Simulation summary

Crystal & Case & Method & Remark & Result \\
\hline
the aqueous cleavage of the B-O bond of BF2-OSi(OH)3 (a cluster model of borosilicate glass) by HF2⁻ with NH4⁺ & 3 further explicit waters, etchant at 1 mol/L, its parts already together, associative path & ωB97M-V/SMD//B3LYP-D4 & this method missed its lab check; no saddle was found, so a constrained structure stands in for it & relative electronic energy of TS1 (B–F formation and H transfer, separated reactants set to zero) -49.0 kJ mol⁻¹; electronic energy of TS3 (B-O bond cleavage) relative to the separated reactants -6.3 kJ mol⁻¹ \\
GeH$_{2}$(GeH$_{3}$)–OH + HF reaction in water (Ge–O cleavage, cluster model of Ge) & explicit solvation by 3 further H2O, 1 mol dm⁻³ etchant, by an associative mechanism & ωB97M-V/SMD//B3LYP-D4 & this method missed its lab check & TS1 electronic energy relative to infinitely separated reactants (Ge-F bond forming, 4 H transfers) 13.3 kJ mol⁻¹ \\